First-principles data

## (0001) face of beta-Si<sub>3</sub>N<sub>4</sub> bearing 6.0 NH<sub>2</sub> and 6.0 NH species per square nanometre, C atom (in C9H24HfN3; bonded to 3 H and N; C-N 1.45 Å) of the adsorbed product of the step N-H* + Hf(NEtMe)4 → N-Hf(NEtMe)3* + HNEtMe, coverage 0.67 per nm²
PBEsol ΔSCF on r2SCAN+rVV10 geometries results
remark: not checked against measurements; the product may have lower forms
core-level C 1s binding-energy shift (relative to C bonded to 3 H and N in gaseous Hf(NEtMe)4): -1.24 eV

## bare Si(100) in the p(2×2) buckled-dimer reconstruction, C atom (bonded to 2 O and C, and to Si of the surface) of intact adsorbed acetic acid, coverage 0.85 per nm²
HSE06 ΔSCF on r2SCAN+rVV10 geometries results
remark: not checked against measurements
core-level C 1s binding-energy shift (relative to C bonded to 2 O and C in gaseous AcOH): -3.75 eV

## low-cristobalite SiO<sub>2</sub> (101) facet terminated by single silanols at 4.9/nm², C atom (in C9H27N3Sn; bonded to 3 H and N; one of 6 alike) of reacted Sn(iPr)(NMe2)3 (turned into C9H27N3Sn (with H2 from the slab, on O)), coverage 0.61 per nm²
PBEsol ΔSCF on r2SCAN+rVV10 geometries results
remark: not checked against measurements; other products may be lower
core-level C 1s binding-energy shift (relative to C bonded to 3 H and N in gaseous Sn(iPr)(NMe2)3): 0.80 eV

## clean (-111) face of ZrO<sub>2</sub> in the monoclinic phase, C atom (bonded to 2 H, C and S) of intact adsorbed EtSH, coverage 0.75 per nm²
HSE06 ΔSCF on r2SCAN+rVV10 geometries results
remark: not checked against measurements
core-level C 1s binding-energy shift (relative to C bonded to 2 H, C and S in gaseous EtSH): -0.62 eV

## bare W(110) slab, C atom (in C3H9Si; bonded to 3 H and Si) of reacted SiMe3Cl (split into C3H9Si (on W) and Cl (on W)), coverage 0.88 per nm²
r2SCAN ΔSCF on r2SCAN+rVV10 geometries results
remark: not checked against measurements; other products may be lower
core-level C 1s binding-energy shift (relative to C bonded to 3 H and Si in gaseous SiMe3Cl, after adding the adsorbate-free surface's work function): -1.49 eV
initial-state part of the C 1s shift (relative to C bonded to 3 H and Si in gaseous SiMe3Cl, after adding the adsorbate-free surface's work function): 0.88 eV
final-state (screening) part of the C 1s shift (relative to C bonded to 3 H and Si in gaseous SiMe3Cl, after adding the adsorbate-free surface's work function): -2.37 eV

## (0001)-oriented α-Al<sub>2</sub>O<sub>3</sub> with its surface hydroxylated to 15.3 bridging OH per nm², C atom (in C13H17HfO; bonded to 3 H and C; C-C 1.50 Å) of the adsorbed product of the step O-H* + Hf(MeCp)2Me(OMe) → O-Hf(MeCp)2(OMe)* + CH4, coverage 0.73 per nm²
r2SCAN ΔSCF on r2SCAN+rVV10 geometries results
remark: not checked against measurements; the product may have lower forms
core-level C 1s binding-energy shift (relative to C bonded to 3 H and C in gaseous Hf(MeCp)2Me(OMe)): -1.19 eV
initial-state part of the C 1s shift (relative to C bonded to 3 H and C in gaseous Hf(MeCp)2Me(OMe)): -0.40 eV
final-state (screening) part of the C 1s shift (relative to C bonded to 3 H and C in gaseous Hf(MeCp)2Me(OMe)): -0.79 eV

## Ru(0001), with a quarter layer of O in hcp hollows (2×2), C atom (bonded to 3 H and N; one of 2 alike) of intact adsorbed SiH3(NMe2), coverage 0.99 per nm²
RPBE ΔSCF on r2SCAN+rVV10 geometries results
remark: not checked against measurements; at best metastable, as a reacted form is lower
core-level C 1s binding-energy shift (relative to C bonded to 3 H and N in gaseous SiH3(NMe2), after adding the adsorbate-free surface's work function): -1.10 eV

## CoSi<sub>2</sub>(111) without adsorbates, its outer trilayer consisting of one Co plane between two Si planes, C atom (in C4H12NSi; bonded to 3 H and C; one of 2 alike) of reacted SiH3(NEt2) (split into C4H12NSi (on Co and Si) and H (on Co and Si)), coverage 0.91 per nm²
r2SCAN ΔSCF on r2SCAN+rVV10 geometries results
remark: not checked against measurements; other products may be lower
core-level C 1s binding-energy shift (relative to C bonded to 3 H and C in gaseous SiH3(NEt2), after adding the adsorbate-free surface's work function): -0.53 eV
initial-state part of the C 1s shift (relative to C bonded to 3 H and C in gaseous SiH3(NEt2), after adding the adsorbate-free surface's work function): 1.26 eV
final-state (screening) part of the C 1s shift (relative to C bonded to 3 H and C in gaseous SiH3(NEt2), after adding the adsorbate-free surface's work function): -1.79 eV

## amorphous InGaZnO<sub>4</sub> bearing 6.9 OH groups per square nanometer, C atom (in C10H14InO4; bonded to H and 2 C; one of 2 alike) of the adsorbed product of the step O-H* + In(acac)3 → O-In(acac)2* + Hacac, coverage 0.86 per nm²
r2SCAN ΔSCF on r2SCAN+rVV10 geometries results
remark: not checked against measurements; one small patch, and a learned potential made the glass; the surface is metastable, as it has a lower form; the product may have lower forms
core-level C 1s binding-energy shift (relative to C bonded to H and 2 C in gaseous In(acac)3): -0.59 eV
initial-state part of the C 1s shift (relative to C bonded to H and 2 C in gaseous In(acac)3): 0.32 eV
final-state (screening) part of the C 1s shift (relative to C bonded to H and 2 C in gaseous In(acac)3): -0.91 eV

## bare Mo(110) slab, C atom (in C5H5; bonded to H and 2 C, and to 2 Mo of the surface; one of 4 alike) of the adsorbed product of the step RuCp2 → Ru(C5H5)* + C5H5*, coverage 0.89 per nm²
RPBE ΔSCF on r2SCAN+rVV10 geometries results
remark: not checked against measurements; the product may have lower forms
core-level C 1s binding-energy shift (relative to C bonded to H, 2 C and Ru in gaseous RuCp2, after adding the adsorbate-free surface's work function): -1.30 eV

## N-incorporated SiO<sub>2</sub> on the polar surfaces of 4H-SiC, C atom (bonded to 4 Si at 1.72 to 1.85 Å; 7.1 Å from the defect's centre; 1.8 Å into the 4H-SiC from the interface at the Si face (0001) of 4H-SiC) at interstitial H (charge -1; 5.3 Å into the amorphous SiO2 from the interface at the Si face (0001) of 4H-SiC) in a stack
PBEsol ΔSCF on HSE06 geometries results
remark: atoms' shifts narrowly missed their lab check; one small model of the interface; atoms move off their sites
core-level C 1s binding-energy shift (relative to the mean line inside the 4H-SiC without the defect): -1.46 eV
initial-state part of the C 1s shift (relative to the mean line inside the 4H-SiC without the defect): -1.65 eV
final-state (screening) part of the C 1s shift (relative to the mean line inside the 4H-SiC without the defect): 0.19 eV

## bare C54-TiSi2(001), C atom (bonded to H, 2 C and Ru, and to Ti of the surface; C-C 1.44 Å, C-Ru 2.22 Å, C-surface Ti 2.52 Å) of intact adsorbed RuCp2, coverage 0.64 per nm²
PBEsol ΔSCF on r2SCAN+rVV10 geometries results
remark: not checked against measurements; the thin slab distorts; the surface is metastable, as it has a lower form; partly dissociated, with a bond stretched by over 18%
core-level C 1s binding-energy shift (relative to C bonded to H, 2 C and Ru in gaseous RuCp2, after adding the adsorbate-free surface's work function): -1.15 eV

## bare Ir(111) slab, C atom (bonded to 3 H and C; C-C 1.52 Å) of intact adsorbed Ru(EtCp)2, coverage 0.98 per nm²
r2SCAN ΔSCF on r2SCAN+rVV10 geometries results
remark: not checked against measurements; partly dissociated, with a bond stretched by over 18%; at best metastable, as a reacted form is lower; the hole is probably overscreened in this small cell
core-level C 1s binding-energy shift (relative to C bonded to 3 H and C in gaseous Ru(EtCp)2, after adding the adsorbate-free surface's work function): -0.07 eV
final-state (screening) part of the C 1s shift (relative to C bonded to 3 H and C in gaseous Ru(EtCp)2, after adding the adsorbate-free surface's work function): -1.59 eV

## bare NiAl(110), C atom (bonded to 2 H, C and Ga; C-C 1.52 Å, C-Ga 1.99 Å) of intact adsorbed GaEt3, coverage 1.08 per nm²
PBEsol ΔSCF on r2SCAN+rVV10 geometries results
remark: not checked against measurements; at best metastable, as a reacted form is lower
core-level C 1s binding-energy shift (relative to C bonded to 2 H, C and Ga in gaseous GaEt3, after adding the adsorbate-free surface's work function): -1.15 eV

## C (carbon) (space group Fd-3m), substitutional Ti (Ti<sub>C</sub>), charge 0, atom: C with 4 C at 1.53 to 1.58 Å and 1 Ti at 2.54 Å, 2.5 Å from the defect
PBEsol ΔSCF on r2SCAN geometries results
remark: such values missed their lab check
core-level C 1s binding-energy shift (relative to the perfect crystal): 0.49 eV

## hydroxylated (-111) surface of monoclinic HfO<sub>2</sub> with 2.3 terminal and 2.3 bridging OH groups per nm², C atom (bonded to 3 H and C) of intact adsorbed EtOH, coverage 0.76 per nm²
r2SCAN ΔSCF on r2SCAN+rVV10 geometries results
remark: not checked against measurements
core-level C 1s binding-energy shift (relative to C bonded to 3 H and C in gaseous EtOH): -0.37 eV
initial-state part of the C 1s shift (relative to C bonded to 3 H and C in gaseous EtOH): 0.65 eV
final-state (screening) part of the C 1s shift (relative to C bonded to 3 H and C in gaseous EtOH): -1.02 eV

## bare Cu(111) slab, C atom (bonded to 3 H and C) of intact adsorbed EtCOOH, coverage 1.14 per nm²
RPBE ΔSCF on r2SCAN+rVV10 geometries results
remark: not checked against measurements; the hole is probably overscreened in this small cell; a charge-transfer final state, so the main line may lie higher
core-level C 1s binding-energy shift (relative to C bonded to 3 H and C in gaseous EtCOOH, after adding the adsorbate-free surface's work function): -0.37 eV

## bare Rh(111) slab, C atom (bonded to H, 2 C and Zr; one of 5 alike) of intact adsorbed ZrCp(NMe2)3, coverage 1.01 per nm²
RPBE ΔSCF on r2SCAN+rVV10 geometries results
remark: not checked against measurements; the hole is probably overscreened in this small cell; a charge-transfer final state, so the main line may lie higher
core-level C 1s binding-energy shift (relative to C bonded to H, 2 C and Zr in gaseous ZrCp(NMe2)3, after adding the adsorbate-free surface's work function): 0.15 eV